crystal & symmetry & system & method & remark & magnetization M [μB/atom] & observed \\
\hline
Hf3VNi4 & P4/mmm & - & DFT-HSE06 & - & 0.44 & - \\
Cr3Ir13 & Amm2 & - & r2SCAN+rVV10 & doubtful & 0.34 & - \\
UIr2Ge2 & I4/mmm & - & DFT-PBEsol & not the ground state & 0.44 & - \\
Ba1 Cr1 Mo1 O6 & Cm, #8 & - & DFT-PBEsol & - & 0.22 & - \\
CaGd3Se4 & Cmmm & - & DFT-HSE06 & not the ground state & 2.74 & - \\
Co2 Ga4 Ir1 Pd1 & C2/m, #12 & C2/m configuration & DFT-HSE06 & - & 0.37 & - \\
Cl6 Ge1 Mn2 & C2/m, #12 & ↑↓↑↓ spin order & rVV10 & - & 0.00 & - \\
Cu2 Ir1 Ni3 & P$\bar{3}$m1, #164 & - & r2SCAN+rVV10 & - & 0.50 & - \\
Mo1 Pt2 Te8 V1 & P2, #3 & - & DFT-HSE06 & doubtful & 0.02 & - \\
neptunium diarsenide & Cmce, #64 & - & DFT (LDA) & - & 1.18 & - \\
chromium nitride & I4/mmm, #139 & - & DFT-r2SCAN & - & 0.00 & - \\
Ag3 Ir1 Ni1 Ru2 & Cm, #8 & - & HSE12 & - & 0.68 & - \\
ErIrSi3 & I4mm & +1.6% uniaxial strain along [001], other dimensions held & PBEsol+SOC & - & 0.48 & - \\
As2 Ca2 Cl2 O1 Ti2 & I4/mmm, #139 & biaxially strained by +0.75% in the (001) plane & DFT-PBEsol & - & 0.00 & - \\
Re1 Se2 Te4 Ti2 & P3m1, #156 & - & rVV10 & - & 0.07 & - \\
cesium hexafluoroosmate(V) & R$\bar{3}$m, #166 & ε = +1% along [1$\bar{1}$00], all other strain components zero & DFT-HSE06 & - & 0.38 & - \\
manganese triiodide & P6$_{3}$/mcm, #193 & ↑↓↑↓ spin order & DFT (LDA) & - & 0.00 & - \\
Ni3 Pt1 & P6$_{3}$/mmc, #194 & constrained to the Ni$_{3}$Fe lattice & optPBE-vdW & - & 0.54 & unstrained Ni0.75Pt0.25 (alloy): saturation moment per atom = 0.44 μB \\
Fe2 Mn1 Pd1 Pt2 & P4/mmm, #123 & - & revTPSS & - & 1.84 & - \\
LaFe2Ga & P63/mmc & spins alternating (11-20) planes & DFT-HSE06 & - & 0.00 & - \\
Fe2 Pt5 Zn1 & I4/mmm, #139 & FM spin arrangement & DFT-r2SCAN & - & 0.93 & - \\
La2Rh4CoBi3 & P-4m2 & - & DFT-HSE06 & - & 0.24 & - \\
Co2Cu3 & R-3m & - & DFT-PBEsol & - & 0.62 & - \\
neptunium trihydride & P$\bar{3}$m1, #164 & biaxially strained by +2.4% in the (0001) plane & AM05+SOC & - & 0.00 & - \\